Computed values

Compound; Symmetry; System; Functional; Volume [Å^3/atom]
rhombohedral Y2PtTe; R3m, No. 160; -; LDA; 25.8
orthorhombic Cu3Ni3Sn2; Fmmm, No. 69; +1.5% biaxial strain in the (100) plane; r2SCAN; 13.3